{"compound": "monoclinic HfO2", "space_group": "P21/c, no. 14", "system": "substitutional Ir impurity at the Hf site (IrHf)", "method": "r²SCAN", "Bader charge of the Ir atom (defect charge -5) [e]": -0.28}